Computed values

InPO4 [Cmmm] by DFT (r2SCAN) → calculated band gap 1.82 eV [lab value: InPO4 (orthorhombic, Cmcm): band gap = 4.5 eV]
BiSbIBr₅, nanosheet, biaxially strained in plane by +1.5% by HSE06@PBE → calculated band gap 3.13 eV
InAlSb₂ [Cm, no. 8] by PBE0@PBE → calculated band gap 1.74 eV
SnH₄ [Pban, no. 50] by PBE0 → calculated band gap 6.59 eV